| Compound | Case | Method | Remark | Reaction energy with each species adsorbed separately [eV] |
|---|---|---|---|---|
| bond scission in adsorbed C2H6 to give 2 CH3* on Rh(100) | - | optB88-vdW//rev-vdW-DF2 | not checked against measurements | 0.22 |
| the reaction CH3CH2I* → CH2CH2I* + H* on Ru(0001) precovered with 2.9 tmm per nm² | 1.02 nm² cell, tmm: trimethylenemethane | r2SCAN+rVV10//rev-vdW-DF2 | not checked against measurements; an adsorbed state may be short-lived | 0.37 |
| cleavage of N2H4* to 2 NH2* on Ir(111) at 1.2 EtCp nm⁻² precoverage | cell cross-section 1.61 nm^2 | r2SCAN+rVV10//rev-vdW-DF2 | not checked against measurements | -1.20 |